First-principles data

r²SCAN+rVV10 run on BeMgI₄ (space group I222) finished: magnetization M = 0.0 μB/atom
r2SCAN run on dicalcium diborate (Ca₂B₂O₅) (space group P1̄) finished: magnetization M = 0.0 μB/atom
r2SCAN run on MoTaB₂ (space group Amm2) finished: magnetization M = 0.0 μB/atom
r²SCAN+rVV10 run on Li3Ba3Lu2ScO9 (space group C2221) finished: magnetization M = 0.0 μB/atom